DFT results

With r2SCAN+rVV10, we obtain for one copper atom on an unsupported hexagonal BN monolayer with a 21.8° tilt boundary of five- and seven-membered rings, with N-N bonds (remark: this method missed its lab check) a binding energy at the most stable site, relative to the free atom (positive = bound) of 0.86 eV, a transition-state energy for penetration relative to the free atom of 1.05 eV, an adsorption energy at the most stable site relative to bulk Cu, negative if more stable than the bulk of 3.28 eV, an energy relative to bulk Cu at the transition state for passing through of 5.19 eV, an energy at the global minimum site vs. adatom on the pristine sheet of -0.28 eV and a relative energy of the pass-through transition state (zero: adatom on pristine sheet) of 1.63 eV. Calculations on Au single atom + V_Se(top) + V_Se(bottom), nearest pair, in free-standing 1T-PtSe2 monolayer with HSE06+rVV10 on r2SCAN+rVV10 geometries (remark: the same calculation in r2SCAN+rVV10 missed its lab check) yield a binding energy at the most stable site, relative to the free atom (positive = bound) of 3.99 eV, a transition-state energy for penetration relative to the free atom of -1.92 eV, an energy at the global minimum site vs. adatom on the pristine sheet of -2.63 eV and a relative energy of the pass-through transition state (zero: adatom on pristine sheet) of -0.56 eV. Calculations on an Cs adatom on free-standing bicrystalline graphene with a pentagon-heptagon tilt boundary, θ = 21.8° with RPBE on r2SCAN+rVV10 geometries (remark: the same calculation in r2SCAN+rVV10 missed its lab check) yield a binding energy at the most stable site, relative to the free atom (positive = bound) of 1.59 eV, a transition-state energy for penetration relative to the free atom of 13.56 eV, an energy at the global minimum site vs. adatom on the pristine sheet of -0.50 eV and a relative energy of the pass-through transition state (zero: adatom on pristine sheet) of 14.65 eV. With RPBE on rescaled r2SCAN geometries, we obtain for the substitutional-interstitial W-B pair (W on the Cu site) in cubic copper (Fm-3m, No. 225) (108-site supercell, 2.04 Å apart, sharing 4 host neighbours, B beside 5 Cu) (remark: not checked against measurements; the lone B has another site of nearly the same energy) a binding energy Eb (positive values indicate an attractive interaction) of 0.670 eV. With PBEsol on rescaled r2SCAN geometries, we obtain for the substitutional-interstitial Mn-H pair (Mn on the Al site) in cubic aluminum (Fm-3m, No. 225) (108-site supercell, 1.70 Å apart, sharing 4 host neighbours, H beside 5 Al) (remark: not checked against measurements; takes r2SCAN's k-mesh correction, which is too large for this functional; the functionals find different magnetic states; may not be converged with the k-mesh) a binding energy Eb (positive values indicate an attractive interaction) of 0.229 eV. With RPBE on r2SCAN+rVV10 geometries, we obtain for one molybdenum atom on an unsupported, defect-free monolayer of 1H-MoS2 (remark: the same calculation in r2SCAN+rVV10 missed its lab check; a lower state that displaces an atom of the sheet isn't counted) a binding energy at the most stable site, relative to the free atom (positive = bound) of 1.31 eV. Calculations on one Ni atom on free-standing pristine monolayer 1T-SnS2 with rev-vdW-DF2 on r2SCAN+rVV10 geometries (remark: the same calculation in r2SCAN+rVV10 missed its lab check) yield a binding energy at the most stable site, relative to the free atom (positive = bound) of 4.61 eV and a transition-state energy for penetration relative to the free atom of -2.49 eV. With rev-vdW-DF2 on r2SCAN+rVV10 geometries, we obtain for one Re atom on a free-standing graphene membrane with a N-substituted one-ring nanopore (6 C atoms missing, 6 rim atoms replaced by N) (remark: the same calculation in r2SCAN+rVV10 missed its lab check; a second code binds it more weakly) a binding energy at the most stable site, relative to the free atom (positive = bound) of 4.52 eV. With RPBE on rev-vdW-DF2 geometries, we obtain for one cadmium atom on an unsupported, defect-free monolayer of 1H-TaS2 (remark: the same calculation in r2SCAN+rVV10 missed its lab check) a binding energy at the most stable site, relative to the free atom (positive = bound) of 0.01 eV and a transition-state energy for penetration relative to the free atom of 4.44 eV. Calculations on an Li adatom on free-standing bicrystalline graphene with a pentagon-heptagon tilt boundary, θ = 21.8° with r2SCAN+rVV10 (remark: this method missed its lab check) yield a binding energy at the most stable site, relative to the free atom (positive = bound) of 1.84 eV, a transition-state energy for penetration relative to the free atom of 1.56 eV, an adsorption energy at the most stable site relative to bulk Li, negative if more stable than the bulk of -0.22 eV, an energy relative to bulk Li at the transition state for passing through of 3.18 eV, an energy at the global minimum site vs. adatom on the pristine sheet of -0.46 eV and a relative energy of the pass-through transition state (zero: adatom on pristine sheet) of 2.95 eV. With HSE06+rVV10 on r2SCAN+rVV10 geometries, we obtain for isolated In atom on free-standing monolayer h-BN with a tetravacancy (one N and its 3 neighbours removed) whose 6 rim sites are occupied by O (remark: the same calculation in r2SCAN+rVV10 missed its lab check) a binding energy at the most stable site, relative to the free atom (positive = bound) of 0.43 eV, a transition-state energy for penetration relative to the free atom of 0.46 eV, an energy at the global minimum site vs. adatom on the pristine sheet of -0.13 eV and a relative energy of the pass-through transition state (zero: adatom on pristine sheet) of 0.77 eV. Calculations on one magnesium atom on an unsupported 1H-phase WSe2 monolayer with one selenium vacancy on the upper side with rev-vdW-DF2 on r2SCAN+rVV10 geometries (remark: the same calculation in r2SCAN+rVV10 missed its lab check) yield a binding energy at the most stable site, relative to the free atom (positive = bound) of 0.95 eV and an energy at the global minimum site vs. adatom on the pristine sheet of -0.70 eV. With RPBE on r2SCAN+rVV10 geometries, we obtain for an Sr adatom on free-standing bicrystalline graphene with a pentagon-heptagon tilt boundary, θ = 21.8° (remark: the same calculation in r2SCAN+rVV10 missed its lab check) a binding energy at the most stable site, relative to the free atom (positive = bound) of 1.04 eV, a transition-state energy for penetration relative to the free atom of 9.71 eV, an energy at the global minimum site vs. adatom on the pristine sheet of -0.68 eV and a relative energy of the pass-through transition state (zero: adatom on pristine sheet) of 10.07 eV. With RPBE on rescaled r2SCAN geometries, we obtain for the substitutional-interstitial Cu-C pair (Cu on the Ir site) in cubic iridium (Fm-3m, No. 225) (108-site supercell, 4.33 Å apart, sharing 1 host neighbour, C beside 6 Ir) (remark: not checked against measurements) a binding energy Eb (positive values indicate an attractive interaction) of 0.043 eV. With RPBE on r2SCAN+rVV10 geometries, we obtain for one Au atom on substrate-free monolayer 1H-WS2 with an isolated O_S point defect in the top S sublayer (remark: the same calculation in r2SCAN+rVV10 missed its lab check) a binding energy at the most stable site, relative to the free atom (positive = bound) of 0.25 eV, a transition-state energy for penetration relative to the free atom of 7.42 eV, an energy at the global minimum site vs. adatom on the pristine sheet of 0.01 eV and a relative energy of the pass-through transition state (zero: adatom on pristine sheet) of 7.68 eV. With HSE06+rVV10 on r2SCAN+rVV10 geometries, we obtain for isolated lead atom on a free-standing hexagonal BN monolayer with a single nitrogen vacancy (remark: the same calculation in r2SCAN+rVV10 missed its lab check) a binding energy at the most stable site, relative to the free atom (positive = bound) of 2.32 eV, a transition-state energy for penetration relative to the free atom of 4.21 eV, an energy at the global minimum site vs. adatom on the pristine sheet of -1.82 eV and a relative energy of the pass-through transition state (zero: adatom on pristine sheet) of 4.72 eV.